Calculated properties

formula  symmetry  case  theory  remark  Seebeck coefficient at 300 K and a carrier concentration of 1e+18 cm⁻³ [μV K⁻¹]  Seebeck coefficient at 300 K and a carrier concentration of 1e+19 cm⁻³ [μV K⁻¹]  Seebeck coefficient at 300 K and a carrier concentration of 1e+20 cm⁻³ [μV K⁻¹]  Seebeck coefficient at 300 K and a carrier concentration of 1e+21 cm⁻³ [μV K⁻¹]
cristobalite-like GeSe2  I-42d  holes  HSE06 + SOC  -  443  254  119  80
Bi2Ba5O2  C2/m  electron transport  r2SCAN + SOC  The undoped crystal's own electrons and holes change the coefficient by 10 μV/K or more up to 10¹⁸ per cm³ at 900 K, and the second set's often at heavier doping and lower temperature too. Those values hang on the gap, and on giving electrons and holes the same relaxation time. r2SCAN usually makes a gap too narrow. HSE06 gives these bands a gap of 1.11 eV  -535  -338  -154  -54